DFT results

[r2SCAN on HSE06 geometries] monoclinic ZnGaInO4 [P2/m], Mg–Zn complex (Mg_Zn–Zn_Ga), Ga and Zn ordered in rows, charge 0, spin 1/2, about C1 symmetry, nucleus: Mg with 5 O at 1.96 to 2.10 Å, part of the defect, 2.04 Å from the atom with the most spin: magnesium-25 quadrupole coupling constant eQV_zz/h = 7.43 MHz, atomic spin population (Voronoi partitioning) = -0.005 electrons
[HSE06-D3(BJ) on r2SCAN+rVV10 geometries] one H2O molecule on free-standing graphene with a 10-atom vacancy cluster (two fused rings) edged by 8 C-H groups (one H per rim carbon) (remark: r2SCAN+rVV10 missed its lab check on the few such cases measured): ΔE_ads in the physisorption well (negative when bound) = -0.320 eV
[r2SCAN on HSE06 geometries] β-Si3N4, vacancy on the Si sublattice, charge -1, spin 1/2, about C1 symmetry, nucleus: N with 3 Si at 1.73 to 1.75 Å, 2.85 Å from the atom with the most spin: ¹⁴N nuclear quadrupole coupling constant = -1.90 MHz, atomic spin population (Voronoi partitioning) = 0.024 electrons
[LC-ωPBE-D3(BJ)/SMD//B3LYP-D4] reaction of the F⁻ anion with the silicon nitride model compound Si(OH)3-NHSiH3 to break the Si–N bond under aqueous conditions, 1 further explicit water, etchant at 1 mol/L, associative path (remark: this method missed its lab check; in ωB97M-V/SMD it lies below a neighboring minimum, so is no barrier from that side; with so few waters the separated reactants lie too high, so the etchant seems too reactive): TS2 free energy referenced to the free reactants (H-transfer step, T = 25 °C) = 36.8 kJ mol⁻¹, TS3 free energy vs. free reactants (H transfer with Si-N bond rupture, 25 °C) = 34.4 kJ mol⁻¹
[PBEsol ΔSCF on r2SCAN+rVV10 geometries] silicon (100) surface in the 2×1 reconstruction with one hydrogen atom bonded to each dimer atom, C atom (in C10H24MoN3; bonded to 3 H and C; one of 6 alike) of the adsorbed product of the step Si-H* + Mo(NtBu)2(NMe2)2 → Si-Mo(NtBu)2(NMe2)* + HNMe2, adsorbate coverage of 0.85 per nm² (remark: its lab check passed, but had no case like this; the product may have lower forms): C 1s binding energy (referenced to the vacuum level of the adsorbate-free surface, calibrated to one measured line) = 289.57 eV
[a collision-limit estimate on CCSD(T)//PBE0-D3(BJ)] gas-phase reaction Hf(vinyl)Cl3 → HfCl3 + vinyl (remark: not checked against measurements): log10 of an upper bound on the high-pressure rate constant in s⁻¹ at 200 °C = -20.7, log10 of an upper bound on the high-pressure rate constant in s⁻¹ at 300 °C = -13.9, log10 of an upper bound on the high-pressure rate constant in s⁻¹ at 400 °C = -9.1
[ωB97M-V//r2SCAN+rVV10] amorphous SiO2 with 4.1 OH per nm², MoO2Cl2 adsorbed on a full inhibitor layer of trimethoxy(propyl)silane (bound by Si(nPr)(OMe)3 + H* → SiC5H13O2* + CH4O; 2.8 per nm²), less one molecule per cell,, 1.45 nm² cell (remark: not checked against measurements; one patch of a glass that a learned potential made; the slab has a lower form): energy of molecular adsorption, with negative values meaning bound = -0.86 eV
[HSE06 on r2SCAN+rVV10 geometries] P42/nmc tetragonal modification of ZrO2, epitaxial constraint: polar phase (001), biaxial strain +2%, orientation chosen by lowest energy for this phase (remark: the same calculation in r2SCAN+rVV10 missed its lab check; the tetragonal cell is distorted, and is tetragonal only on average): relative energy (polar Pca2_1 film = 0) = -47.5 meV per formula unit
[scalar-relativistic Hartree-Fock] an isolated pair of neutral Li and V atoms, lowest electronic state found, relative to the separate atoms (remark: not checked against measurements): interaction potential at an internuclear distance of 1.3 Å = 7.337 eV, interaction potential at an internuclear distance of 1.4 Å = 5.529 eV, interaction potential at an internuclear distance of 1.5 Å = 4.226 eV, interaction potential at an internuclear distance of 1.6 Å = 3.283 eV, interaction potential at an internuclear distance of 1.8 Å = 2.024 eV, interaction potential at an internuclear distance of 2 Å = 1.252 eV
[PBEsol + Boltzmann transport with a constant mean free path] rhombohedral Pd7P3 [R-3], relaxed using the r2SCAN functional (remark: not checked against measurements): [ρ(B) − ρ(0)]/ρ(0) (orbital, B ⊥ J, mean of three axes, Bλ = 100 T nm) = 3.1 %, [ρ(B) − ρ(0)]/ρ(0) (orbital, B ⊥ J, mean of three axes, Bλ = 1000 T nm) = 66 %, ordinary (orbital) longitudinal magnetoresistance averaged over three axes at a field–mean-free-path product of 100 T nm = 2.0 %, ordinary (orbital) longitudinal magnetoresistance averaged over three axes at a field–mean-free-path product of 1000 T nm = 33 %
[DFT-r2SCAN] H_i defect in amorphous In-Ga-Zn oxide, cation ratio In:Ga:Zn = 4:1:1, charge state q = -1, hydroxyl with r(O–Zn) = 2.10 Å, r(O–In) = 2.25, 2.28 Å and r(H···O) = 2.21 Å to the next O (remark: a learned potential made the glass; this method's wavenumbers just missed their lab check): harmonic O-H stretching frequency = 3624 cm⁻¹, O–H bond length = 0.973 angstrom, H Bader charge = 0.55 e
[CCSD(T)//ωB97X-D3(BJ)] reaction ZnClI(g) + e⁻ → ZnI⁺(g) + Cl(g) + 2e⁻ (remark: not checked against measurements): thermochemical threshold Eth(0 K) = 12.64 eV